GGA-PBEsol gives tetragonal AuTaHf₂ in P4/mmm, No. 123 a formation enthalpy of -0.3 eV/atom.